According to PBE0-D3(BJ)//ωB97X-D3(BJ), an intermediate of the gas-phase oxidative addition Rh(EtCp) + H2 → RhH2(EtCp) (triplet state, old and new bonds both present) (remark: not checked against measurements) has a H_rel (298 K, separated reactants as zero) of -82.5 kJ mol⁻¹.

According to ωB97M-V//ωB97X-D3(BJ), the reactant complex of the gas-phase ligand exchange Ir(acac)(cod) + BH3 → IrH(cod) + BH2OC(CH3)(CHC(CH3)(O)) (singlet; acac: acetylacetonate, cod: 1,5-cyclooctadiene) (remark: not checked against measurements) has a H_rel (298 K, separated reactants as zero) of -61.6 kJ mol⁻¹.